Simulation summary

Q: What does DD-PBE0 on HSE06 geometries give for the Al(Si)–B(C) center in 4H-silicon carbide (space group P6₃mc) (4H polytype, charge -1, spin 1/2, on the hexagonal site of Si and the quasi-cubic site of C, about Cs symmetry, nucleus: Si with 3 C at 1.89 to 1.91 Å and 1 B at 1.91 Å, 1.91 Å from the atom with the most spin, mean of 2 alike) (remark: the isotropic part lacks core polarization)?
A: The isotropic hyperfine constant a(²⁹Si) is 17.4 MHz and the axial spin-dipolar term b of the ²⁹Si A-tensor (A∥ = a_iso + 2b) is -2.24 MHz.

Task: estimate the PBEsol on HSE06 geometries result for the Ag(Si)–Hᵢ center in c-silicon (charge 0, spin 1, about C3v symmetry, nucleus: Si with 3 Si at 2.32 to 2.33 Å and 1 Ag at 2.44 Å, with the most spin, mean of 3 alike) (remark: not fully relaxed; the isotropic part lacks core polarization).
Answer: isotropic hyperfine constant a(²⁹Si) -31.1 MHz and axial spin-dipolar term b of the ²⁹Si A-tensor (A∥ = a_iso + 2b) -14.1 MHz